Simulation summary

r2SCAN run on Sr2Pb2S2TeSe in Pm, monoclinic finished: mixing energy relative to SrPbSSe and SrPbSTe in the R3m structure = 12.55 meV atom⁻¹